Computed values

compound; symmetry; system; theory; remark; result
clean (001) face of HfO2 in the monoclinic phase; -; "surface Hf atom (bonded to 6 O; 0.9 Å below the adsorbate-free surface's top heavy atom) beside intact adsorbed Ru(EtCp)2, coverage 0.95 per nm²"; r2SCAN ΔSCF on r2SCAN+rVV10 geometries; "its lab check passed, but had no case like this; the surface is metastable, as it has a lower form; partly dissociated, with a bond stretched by over 18%; its calibration, in a metal, may not carry over; a bond of the surface opens; less sure, as electrons probably drifted into a level that the hole pulls down; less sure for a transition metal in a compound"; Hf 4f7/2 core ionization energy (relative to the vacuum level of the surface with no adsorbate, calibrated using one experimental peak) 21.97 eV
hydroxylated (101) face of α-cristobalite SiO2 with 4.9 OH nm⁻² present as single silanols; -; band of the symmetric C-H stretch of CH3 bonded to O (one mode per cell) at the reacting site after the step O-H* + Hf(MeCp)2Me(OMe) → O-Hf(MeCp)Me(OMe)* + MeCpH, 1.6 nm² cell; PBEsol; "not checked against measurements; the product may have lower forms"; out-of-plane IR intensity per cell 43 km/mol
CoAl; Pm-3m, No. 221; under a constant hydrostatic pressure of 8 GPa, in shear on (110) along [001], other stresses relaxed, stress and strain counted from the hydrostatic state; r²SCAN; run without spin, though a magnetic state lies lower at the highest stress; "strain enthalpy ΔH at shear strain γ = 1.4% 1.2 meV per atom; strain enthalpy ΔH at shear strain γ = 3.5% 7.5 meV per atom; strain enthalpy ΔH at shear strain γ = 7% 29.7 meV per atom; strain enthalpy ΔH at shear strain γ = 10.5% 65.3 meV per atom; strain enthalpy ΔH at shear strain γ = 14% 112.2 meV per atom; strain enthalpy ΔH at shear strain γ = 17.5% 168.4 meV per atom"
gas-phase dissociative electron attachment e⁻ + W(O)Et4 → W(O)Et3 + C2H5⁻; -; -; PBE0-D3(BJ)//ωB97X-D3(BJ); not checked against measurements; thermochemical threshold Eth(0 K) 2.11 eV
amorphous In-Ga oxide (In:Ga = 1:1); -; O atom (bonded to 3 In and 1 Ga at 1.88 to 2.35 Å), defect-free, quenched sample 6; r²SCAN; "such values missed their lab check; a learned potential made the glass"; "oxygen-17 quadrupolar coupling C_Q 2.37 MHz; asymmetry ηQ of the quadrupole coupling tensor 0.39"
a-InGaZnO (In:Ga:Zn = 1:1:4); -; "Zn atom (neighbours O at 2.05, 2.09, 2.09 and 2.21 Å; H at 1.89 Å; nearest metal Ga at 2.90 Å; 1.7 Å from the defect) at an O vacancy holding one H (charge 0; as H on metal; the missing O was bonded to 1 Ga and 2 Zn; nearest metals Zn at 1.7 Å, Ga at 1.8 Å, Zn at 2.1 Å, Zn at 3.1 Å and Zn at 3.2 Å)"; LAK on r2SCAN geometries; "not checked against measurements; a learned potential made the glass; it may ionize in a larger cell; the isotropic part lacks core polarization; this form is never the stable one in HSE06"; "⁶⁷Zn Fermi contact coupling constant 15.6 MHz; zinc-67 principal hyperfine parameter A of smallest magnitude 10.2 MHz; ⁶⁷Zn hyperfine tensor eigenvalue of second-largest magnitude 11.6 MHz; largest-magnitude principal value of the ⁶⁷Zn hyperfine tensor 24.9 MHz"
YAG (Y3Al5O12); Ia-3d; Ba on Al's site, on the 24d site with 4 O neighbours at a mean 1.77 Å, with the pure elements as reservoirs; rev-vdW-DF2 with HSE06 band edges; "a lower state may be missing; not converged with the cell's size; not checked against measurements"; "defect formation energy at mid-gap 6.21 eV; q minimizing the formation energy E_f(q) at EF = Eg/2 above the VBM -1 e"
Si-Si bond cleavage in SiH(OSiH3)2-SiH3 (a cluster model of the native oxide on silicon) by NH2O⁻ in aqueous solution; -; 3 further explicit waters, etchant at 1 mol/L, associative path; LC-ωPBE-D3(BJ)/SMD//B3LYP-D4; this method missed its lab check; "Gibbs free energy barrier at 25 °C (largest rise from the reactants or any preceding minimum) 43.5 kJ/mol; log10 k (Eyring, per bond, k in s⁻¹, 25 °C, 1 M etchant) 5.2"
reaction Ru(Me-amd)(CO)2* → Ru(CO)2* + Me-amd* on Al/Ru-terminated RuAl(110); -; Me-amd: N,N'-dimethylacetamidinate; optB88-vdW//rev-vdW-DF2; this method puts whole depositions too far uphill; ΔE_rxn (species adsorbed separately) 0.11 eV
amorphous Ga-Zn-O with Ga:Zn = 1:2; -; "Zn atom (neighbours O at 1.81, 1.84 and 2.04 Å; nearest metal Zn at 2.79 Å; 2.12 Å from the defect) at an O vacancy (charge +2; the missing O was bonded to 1 Ga and 3 Zn; nearest metals Zn at 2.1 Å, Zn at 2.3 Å, Zn at 2.5 Å, Ga at 3.1 Å and Zn at 3.3 Å)"; r²SCAN; "not checked against measurements; a learned potential made the glass; includes a lasting rearrangement of the glass; without the cell's charged background, about 0.2 eV higher per unit of positive charge; with the core hole its sign may differ"; "initial-state Zn 1s core-level shift (CLS) from the mean Zn binding energy in the defect-free film 1.01 eV; Zn 1s binding energy shift in the initial-state approximation, relative to the same atom without the defect 1.53 eV"
a-InGaZnO (In:Ga:Zn = 5:1:6); -; "O atom (bonded to 1 In and 2 Zn; 2.08 Å from the defect) at an O vacancy (charge +2; the missing O was bonded to 1 In and 3 Zn; nearest metals Zn at 2.2 Å, In at 2.3 Å, Zn at 2.3 Å, Zn at 2.9 Å and Zn at 3.7 Å)"; HSE06 on r2SCAN geometries; "such values missed their lab check; a learned potential made the glass; includes a lasting rearrangement of the glass"; oxygen-17 quadrupolar coupling C_Q 4.47 MHz
GaAlSb2; P-4m2, No. 115; vanadium atom occupying an aluminum lattice site, an ordered alloy; HSE06; this method missed its lab check on levels; emission bandwidth at room temperature for hole capture by a center of charge -1 0.21 eV